Calculated properties

Task: estimate the r2SCAN+rVV10 result for CsMo3O9 in C2/m.
Answer: theoretical E_g (direct) 0.83 eV

Q: What does the RPA on formation and cohesion (on PBEsol's orbitals) give for NaLi5B2N4 in P2/m?
A: The RPA cohesive energy is 4.06 eV/atom and the RPA formation energy is -0.84 eV/atom.

Q: What does r2SCAN+rVV10 give for MnNi6GeTe in Amm2?
A: The calculated density is 8.40 g/cm^3, the formation energy ΔE_cp relative to the most competing phases is 27 meV atom⁻¹, the atomization energy per atom is 4.62 eV/atom and the total DOS at the Fermi energy is 0.43 per eV per atom.

Task: estimate the r2SCAN+rVV10 result for SrSnSe2 in P2_1/c.
Answer: magnetic moment per atom 0.00 μ_B/atom